## InSn(001) surface (Pmmn), t_film = 20.1 Å
DFT-LDA results
remark: doubtful
electron work function: 4.32 eV

## Zr2CoSi2(010) surface (C2/m), t_film = 5.8 Å
HSE12s results
electron work function: 4.03 eV

## Zr4CrZn3(110) surface (P4/mmm), t_film = 9.3 Å
HISS results
remark: doubtful
electron work function: 4.05 eV

## ordered Ba0.5Sr1.5Cu(110) surface (C2/m), t_film = 12.5 Å
vdW-DF2 results
electron work function: 2.92 eV

## SnBiSe (P3m1), 2D sheet, 2-layer stack
HISS+SOC results
remark: doubtful
electron work function: 3.62 eV

## Hf2S(10-11) surface (P6_3/mmc), t_film = 8.4 Å
DFT (r2SCAN) results
electron work function: 4.12 eV

## V4W3Cr(110) surface (P4/mmm), t_film = 4.3 Å
DFT (PBEsol) results
electron work function: 4.78 eV

## Sc5Ag4In (P4/mmm), (110) surface, 9.6 Å film
DFT (PBEsol) results
electron work function: 3.74 eV

## CuIn2Sb2(001) surface (P2_1/c), t_film = 8.4 Å
HISS+SOC results
electron work function: 4.23 eV

## Hf5Zn (Cmmm), (010) surface, 19.4 Å film
DFT (PBEsol) results
electron work function: 4.08 eV

## Ir2Pt(100) surface (I4/mmm), t_film = 9.6 Å
DFT (r2SCAN) results
electron work function: 5.01 eV

## Hf2NbC3(10-10) surface (P-3m1), t_film = 11.1 Å
hybrid DFT (HSE06) results
electron work function: 3.80 eV

## Hf2VSnSe8 (P2/m), sheet, 1 layer
r²SCAN+rVV10 results
remark: not the ground state
electron work function: 5.93 eV

## LaIrNi2(11-20) surface (R3m), t_film = 6.3 Å
DFT (PBEsol) results
electron work function: 3.85 eV

## FeCoNi3(001) surface (Cmcm), t_film = 6.9 Å
HISS results
remark: doubtful: the run may have ended in a false, metastable or unconverged electronic or spin state
electron work function: 4.21 eV

## Y8RuCu2 (C2/m), (100) surface, 8.1 Å film
hybrid DFT (HSE06) results
electron work function: 3.07 eV